crystal	symmetry	case	theory	remark	ionization potential [eV]
cubic MgTe (magnesium telluride)	Fm-3m, No. 225	(0 0 1) slab, 17.9 Å thin film	r2SCAN	-	5.2
geversite (platinum diantimonide)	-	(0 0 1) slab, 6.5 Å thin film	PBEsol	-	4.6
CrOBr (chromium oxybromide)	-	2D sheet	PBE+U	-	6.1
Y2Si3N4O3	P-421m	(100) surface, 7.6 Å film	PBEsol	-	4.5
rhombohedral HgCdSSe	R3m, No. 160	(11-20) slab, 8.6 Å thin film	PBE	-	5.7
rhombohedral AlInPAs	R3m, No. 160	(11-20) slab, 8.2 Å thin film	r2SCAN	-	5.6
BiSb3S3Te3	-	2D sheet	PBE	doubtful	5.0
orthorhombic AlIn2NAs2	Imm2, No. 44	(1 0 0) slab, 5.8 Å thin film	r2SCAN	-	4.9
tetragonal MgNaAs	P4/nmm, No. 129	(1 0 0) slab, 10.9 Å thin film	HSE06@PBE	-	4.6
Ba3SrBi2	Immm	(100) surface, 5.3 Å film	PBE	-	2.1
rhombohedral ordered CdS0.2Te0.8	R3m, No. 160	(11-20) slab, 6.9 Å thin film	SCAN	-	5.6
CdBr2 (cadmium bromide)	-	2D sheet	PBEsol	-	7.4